Calculated properties

| compound | space group | system | method | remark | result |
|---|---|---|---|---|---|
| zinc palladium fluoride (ZnPdF6) | R-3 | hole-type charge carriers | r2SCAN + SOC | - | thermoelectric power at 900 K and a carrier density of 1e+18 cm⁻³ 856 uV/K; thermoelectric power at 900 K and a carrier density of 1e+19 cm⁻³ 657 uV/K; thermoelectric power at 900 K and a carrier density of 1e+20 cm⁻³ 459 uV/K; thermoelectric power at 900 K and a carrier density of 1e+21 cm⁻³ 260 uV/K |
| Al2 Cu2 S3 Se1 | C2 | electron carriers | HSE06 + SOC | - | thermoelectric power at 900 K and a carrier density of 1e+18 cm⁻³ -540 uV/K; thermoelectric power at 900 K and a carrier density of 1e+19 cm⁻³ -348 uV/K; thermoelectric power at 900 K and a carrier density of 1e+20 cm⁻³ -190 uV/K |
| CdI2-type nickel dioxide | - | hole-type charge carriers | HSE06 + SOC | - | thermoelectric power at 900 K and a carrier density of 1e+18 cm⁻³ 841 uV/K; thermoelectric power at 900 K and a carrier density of 1e+21 cm⁻³ 248 uV/K |
| cesium telluride (Cs2Te3) | Cmc21 | electron carriers | r2SCAN + SOC | The undoped crystal's own electrons and holes change the coefficient by 10 μV/K or more up to 10¹⁹ per cm³ at 900 K, and the second set's often at heavier doping and lower temperature too. Those values hang on the gap, and on giving electrons and holes the same relaxation time. r2SCAN usually makes a gap too narrow. HSE06 gives these bands a gap of 1.08 eV | thermoelectric power at 900 K and a carrier density of 1e+18 cm⁻³ -374 uV/K; thermoelectric power at 900 K and a carrier density of 1e+19 cm⁻³ -379 uV/K; thermoelectric power at 900 K and a carrier density of 1e+20 cm⁻³ -210 uV/K; thermoelectric power at 900 K and a carrier density of 1e+21 cm⁻³ -70 uV/K |
| Ag2 Mg1 P2 S6 | C2/c | electron carriers | r2SCAN + SOC | - | thermoelectric power at 900 K and a carrier density of 1e+18 cm⁻³ -623 uV/K; thermoelectric power at 900 K and a carrier density of 1e+19 cm⁻³ -426 uV/K; thermoelectric power at 900 K and a carrier density of 1e+20 cm⁻³ -234 uV/K; thermoelectric power at 900 K and a carrier density of 1e+21 cm⁻³ -87 uV/K |
| cesium tetrachloroplatinate | P4/mmm | electron carriers | HSE06 + SOC | - | thermoelectric power at 900 K and a carrier density of 1e+18 cm⁻³ -697 uV/K; thermoelectric power at 900 K and a carrier density of 1e+19 cm⁻³ -498 uV/K; thermoelectric power at 900 K and a carrier density of 1e+20 cm⁻³ -300 uV/K; thermoelectric power at 900 K and a carrier density of 1e+21 cm⁻³ -106 uV/K |
| orthorhombic antiperovskite Ca3GeO | Pnma | hole-type charge carriers | HSE06 + SOC | - | thermoelectric power at 900 K and a carrier density of 1e+18 cm⁻³ 332 uV/K; thermoelectric power at 900 K and a carrier density of 1e+19 cm⁻³ 356 uV/K; thermoelectric power at 900 K and a carrier density of 1e+20 cm⁻³ 189 uV/K; thermoelectric power at 900 K and a carrier density of 1e+21 cm⁻³ 76 uV/K |
| Ba3 Ge1 O4 | Pmn21 | electron carriers | HSE06 + SOC | - | thermoelectric power at 900 K and a carrier density of 1e+18 cm⁻³ -766 uV/K; thermoelectric power at 900 K and a carrier density of 1e+19 cm⁻³ -567 uV/K; thermoelectric power at 900 K and a carrier density of 1e+20 cm⁻³ -371 uV/K; thermoelectric power at 900 K and a carrier density of 1e+21 cm⁻³ -185 uV/K |
| zinc rhodium selenide (ZnRh2Se4) | Fd-3m | electron carriers | r2SCAN + SOC | The undoped crystal's own electrons and holes change the coefficient by 10 μV/K or more up to 10¹⁸ per cm³ at 600 K and up to 10¹⁹ at 900 K, and the second set's often at heavier doping and lower temperature too. Those values hang on the gap, and on giving electrons and holes the same relaxation time. r2SCAN usually makes a gap too narrow. HSE06 gives these bands a gap of 1.17 eV | thermoelectric power at 900 K and a carrier density of 1e+18 cm⁻³ -331 uV/K; thermoelectric power at 900 K and a carrier density of 1e+19 cm⁻³ -354 uV/K; thermoelectric power at 900 K and a carrier density of 1e+20 cm⁻³ -285 uV/K; thermoelectric power at 900 K and a carrier density of 1e+21 cm⁻³ -139 uV/K |
| Cs2 P1 Se5 | P-1 | electron carriers | r2SCAN + SOC | - | thermoelectric power at 900 K and a carrier density of 1e+18 cm⁻³ -677 uV/K; thermoelectric power at 900 K and a carrier density of 1e+19 cm⁻³ -479 uV/K; thermoelectric power at 900 K and a carrier density of 1e+20 cm⁻³ -280 uV/K; thermoelectric power at 900 K and a carrier density of 1e+21 cm⁻³ -78 uV/K |
| SrCeO3 | Pnma | electrons | r2SCAN + SOC | The electrons are so heavy that they may hop rather than move in bands, which the calculation assumes | thermoelectric power at 900 K and a carrier density of 1e+18 cm⁻³ -1003 uV/K; thermoelectric power at 900 K and a carrier density of 1e+19 cm⁻³ -806 uV/K; thermoelectric power at 900 K and a carrier density of 1e+20 cm⁻³ -608 uV/K; thermoelectric power at 900 K and a carrier density of 1e+21 cm⁻³ -411 uV/K |
| perovskite mercury titanate | R-3c | electron carriers | HSE06 + SOC | - | thermoelectric power at 900 K and a carrier density of 1e+18 cm⁻³ -546 uV/K; thermoelectric power at 900 K and a carrier density of 1e+19 cm⁻³ -350 uV/K; thermoelectric power at 900 K and a carrier density of 1e+20 cm⁻³ -171 uV/K; thermoelectric power at 900 K and a carrier density of 1e+21 cm⁻³ -103 uV/K |
| strontium indium phosphide (Sr3InP3) | Pnma | hole-type charge carriers | r2SCAN + SOC | The undoped crystal's own electrons and holes change the coefficient by 10 μV/K or more up to 10¹⁸ per cm³ at 900 K, and the second set's often at heavier doping and lower temperature too. Those values hang on the gap, and on giving electrons and holes the same relaxation time. r2SCAN usually makes a gap too narrow. HSE06 gives these bands a gap of 1.42 eV | thermoelectric power at 900 K and a carrier density of 1e+18 cm⁻³ 594 uV/K; thermoelectric power at 900 K and a carrier density of 1e+19 cm⁻³ 471 uV/K; thermoelectric power at 900 K and a carrier density of 1e+20 cm⁻³ 282 uV/K; thermoelectric power at 900 K and a carrier density of 1e+21 cm⁻³ 138 uV/K |
| Rb2Hg2PdCl8 | C2/m | electrons | HSE06 + SOC | - | thermoelectric power at 900 K and a carrier density of 1e+18 cm⁻³ -741 uV/K; thermoelectric power at 900 K and a carrier density of 1e+19 cm⁻³ -543 uV/K; thermoelectric power at 900 K and a carrier density of 1e+20 cm⁻³ -344 uV/K; thermoelectric power at 900 K and a carrier density of 1e+21 cm⁻³ -136 uV/K |
| wurtzite BeSe | P63mc | electrons | HSE06 + SOC | - | thermoelectric power at 900 K and a carrier density of 1e+18 cm⁻³ -759 uV/K; thermoelectric power at 900 K and a carrier density of 1e+19 cm⁻³ -561 uV/K; thermoelectric power at 900 K and a carrier density of 1e+20 cm⁻³ -365 uV/K; thermoelectric power at 900 K and a carrier density of 1e+21 cm⁻³ -181 uV/K |
| sodium silver antimonide (Na2AgSb) | Cmcm | hole-type charge carriers | r2SCAN + SOC | The undoped crystal's own electrons and holes change the coefficient by 10 μV/K or more up to 10¹⁸ per cm³ at 900 K, and the second set's often at heavier doping and lower temperature too. Those values hang on the gap, and on giving electrons and holes the same relaxation time. r2SCAN usually makes a gap too narrow. HSE06 gives these bands a gap of 0.99 eV | thermoelectric power at 900 K and a carrier density of 1e+18 cm⁻³ 285 uV/K; thermoelectric power at 900 K and a carrier density of 1e+19 cm⁻³ 500 uV/K; thermoelectric power at 900 K and a carrier density of 1e+20 cm⁻³ 319 uV/K; thermoelectric power at 900 K and a carrier density of 1e+21 cm⁻³ 165 uV/K |
| CoPSe | P21/c | electrons | r2SCAN + SOC | The undoped crystal's own electrons and holes change the coefficient by 10 μV/K or more up to 10¹⁸ per cm³ at 300 K, up to 10¹⁹ at 600 K and up to 10²⁰ at 900 K, and the second set's often at heavier doping and lower temperature too. Those values, of which some even have their sign reversed, hang on the gap, and on giving electrons and holes the same relaxation time. r2SCAN usually makes a gap too narrow. HSE06 gives these bands a gap of 0.92 eV | thermoelectric power at 900 K and a carrier density of 1e+18 cm⁻³ 90 uV/K; thermoelectric power at 900 K and a carrier density of 1e+19 cm⁻³ 53 uV/K; thermoelectric power at 900 K and a carrier density of 1e+20 cm⁻³ -226 uV/K; thermoelectric power at 900 K and a carrier density of 1e+21 cm⁻³ -180 uV/K |
| calcium gallate | Pna21 | hole-type charge carriers | HSE06 + SOC | The holes are so heavy that they may hop rather than move in bands, which the calculation assumes | thermoelectric power at 900 K and a carrier density of 1e+18 cm⁻³ 840 uV/K; thermoelectric power at 900 K and a carrier density of 1e+19 cm⁻³ 642 uV/K; thermoelectric power at 900 K and a carrier density of 1e+20 cm⁻³ 443 uV/K; thermoelectric power at 900 K and a carrier density of 1e+21 cm⁻³ 245 uV/K |
| scandium gallium oxide (ScGaO3) | R-3 | hole-type charge carriers | r2SCAN + SOC | - | thermoelectric power at 900 K and a carrier density of 1e+18 cm⁻³ 896 uV/K; thermoelectric power at 900 K and a carrier density of 1e+19 cm⁻³ 698 uV/K; thermoelectric power at 900 K and a carrier density of 1e+20 cm⁻³ 500 uV/K; thermoelectric power at 900 K and a carrier density of 1e+21 cm⁻³ 302 uV/K |
| sodium peroxide | P-62m | electron carriers | HSE06 + SOC | - | thermoelectric power at 900 K and a carrier density of 1e+18 cm⁻³ -610 uV/K; thermoelectric power at 900 K and a carrier density of 1e+19 cm⁻³ -412 uV/K; thermoelectric power at 900 K and a carrier density of 1e+20 cm⁻³ -222 uV/K; thermoelectric power at 900 K and a carrier density of 1e+21 cm⁻³ -81 uV/K |
| bismuth gallium rhodium sulfide (BiGaRh2S6) | P21/m | electron carriers | HSE06 + SOC | - | thermoelectric power at 900 K and a carrier density of 1e+18 cm⁻³ -729 uV/K; thermoelectric power at 900 K and a carrier density of 1e+19 cm⁻³ -533 uV/K; thermoelectric power at 900 K and a carrier density of 1e+20 cm⁻³ -335 uV/K; thermoelectric power at 900 K and a carrier density of 1e+21 cm⁻³ -142 uV/K |
| cobalt gold sulfide (CoAuS2) | R-3m | hole-type charge carriers | r2SCAN + SOC | The undoped crystal's own electrons and holes change the coefficient by 10 μV/K or more up to 10¹⁹ per cm³ at 600 K and up to 10²⁰ at 900 K, and the second set's often at heavier doping and lower temperature too. Those values, of which some even have their sign reversed, hang on the gap, and on giving electrons and holes the same relaxation time. r2SCAN usually makes a gap too narrow. HSE06 gives these bands a gap of 1.19 eV | thermoelectric power at 900 K and a carrier density of 1e+18 cm⁻³ -163 uV/K; thermoelectric power at 900 K and a carrier density of 1e+19 cm⁻³ -36 uV/K; thermoelectric power at 900 K and a carrier density of 1e+20 cm⁻³ 271 uV/K; thermoelectric power at 900 K and a carrier density of 1e+21 cm⁻³ 140 uV/K |
| zirconium disulfide | R-3m | hole-type charge carriers | r2SCAN + SOC | The undoped crystal's own electrons and holes change the coefficient by 10 μV/K or more up to 10¹⁸ per cm³ at 900 K, and the second set's often at heavier doping and lower temperature too. Those values hang on the gap, and on giving electrons and holes the same relaxation time. r2SCAN usually makes a gap too narrow. HSE06 gives these bands a gap of 1.62 eV | thermoelectric power at 900 K and a carrier density of 1e+18 cm⁻³ 590 uV/K; thermoelectric power at 900 K and a carrier density of 1e+19 cm⁻³ 509 uV/K; thermoelectric power at 900 K and a carrier density of 1e+20 cm⁻³ 313 uV/K; thermoelectric power at 900 K and a carrier density of 1e+21 cm⁻³ 135 uV/K |
| LiMgN | Pnma | electrons | HSE06 + SOC | - | thermoelectric power at 900 K and a carrier density of 1e+18 cm⁻³ -623 uV/K; thermoelectric power at 900 K and a carrier density of 1e+19 cm⁻³ -425 uV/K; thermoelectric power at 900 K and a carrier density of 1e+20 cm⁻³ -234 uV/K; thermoelectric power at 900 K and a carrier density of 1e+21 cm⁻³ -83 uV/K |
| strontium calcium telluride (SrCa2Te3) | Immm | hole-type charge carriers | r2SCAN + SOC | - | thermoelectric power at 900 K and a carrier density of 1e+18 cm⁻³ 603 uV/K; thermoelectric power at 900 K and a carrier density of 1e+19 cm⁻³ 405 uV/K; thermoelectric power at 900 K and a carrier density of 1e+20 cm⁻³ 216 uV/K; thermoelectric power at 900 K and a carrier density of 1e+21 cm⁻³ 76 uV/K |
| zirconium tungstate | P-3m1 | electron carriers | r2SCAN + SOC | - | thermoelectric power at 900 K and a carrier density of 1e+18 cm⁻³ -707 uV/K; thermoelectric power at 900 K and a carrier density of 1e+19 cm⁻³ -509 uV/K; thermoelectric power at 900 K and a carrier density of 1e+20 cm⁻³ -316 uV/K; thermoelectric power at 900 K and a carrier density of 1e+21 cm⁻³ -145 uV/K |
| monoclinic scandium oxyfluoride | - | hole-type charge carriers | r2SCAN + SOC | - | thermoelectric power at 900 K and a carrier density of 1e+18 cm⁻³ 865 uV/K; thermoelectric power at 900 K and a carrier density of 1e+19 cm⁻³ 667 uV/K; thermoelectric power at 900 K and a carrier density of 1e+20 cm⁻³ 469 uV/K; thermoelectric power at 900 K and a carrier density of 1e+21 cm⁻³ 271 uV/K |
| copper zinc indium sulfide (Cu2ZnIn2S5) | Cm | electron carriers | HSE06 + SOC | - | thermoelectric power at 900 K and a carrier density of 1e+18 cm⁻³ -415 uV/K; thermoelectric power at 900 K and a carrier density of 1e+19 cm⁻³ -226 uV/K; thermoelectric power at 900 K and a carrier density of 1e+20 cm⁻³ -83 uV/K |
| titanium disulfide | P63mc | hole-type charge carriers | r2SCAN + SOC | The undoped crystal's own electrons and holes change the coefficient by 10 μV/K or more up to 10¹⁸ per cm³ at 300 K, up to 10²⁰ at 600 K and up to 10²⁰ at 900 K, and the second set's often at heavier doping and lower temperature too. Those values hang on the gap, and on giving electrons and holes the same relaxation time. r2SCAN usually makes a gap too narrow. HSE06 gives these bands a gap of 0.68 eV | thermoelectric power at 900 K and a carrier density of 1e+18 cm⁻³ 61 uV/K; thermoelectric power at 900 K and a carrier density of 1e+19 cm⁻³ 71 uV/K; thermoelectric power at 900 K and a carrier density of 1e+20 cm⁻³ 140 uV/K; thermoelectric power at 900 K and a carrier density of 1e+21 cm⁻³ 101 uV/K |
| KAgF4 | I4/mcm | electrons | HSE06 + SOC | The electrons are so heavy that they may hop rather than move in bands, which the calculation assumes | thermoelectric power at 900 K and a carrier density of 1e+18 cm⁻³ -831 uV/K; thermoelectric power at 900 K and a carrier density of 1e+19 cm⁻³ -633 uV/K; thermoelectric power at 900 K and a carrier density of 1e+20 cm⁻³ -434 uV/K; thermoelectric power at 900 K and a carrier density of 1e+21 cm⁻³ -233 uV/K |
| Bi2TiO5 | Cmc21 | holes | HSE06 + SOC | - | thermoelectric power at 900 K and a carrier density of 1e+18 cm⁻³ 808 uV/K; thermoelectric power at 900 K and a carrier density of 1e+19 cm⁻³ 609 uV/K; thermoelectric power at 900 K and a carrier density of 1e+20 cm⁻³ 412 uV/K; thermoelectric power at 900 K and a carrier density of 1e+21 cm⁻³ 218 uV/K |
| gallium(II) sulfide | P-6m2 | electron carriers | r2SCAN + SOC | - | thermoelectric power at 900 K and a carrier density of 1e+18 cm⁻³ -718 uV/K; thermoelectric power at 900 K and a carrier density of 1e+19 cm⁻³ -519 uV/K; thermoelectric power at 900 K and a carrier density of 1e+20 cm⁻³ -322 uV/K; thermoelectric power at 900 K and a carrier density of 1e+21 cm⁻³ -136 uV/K |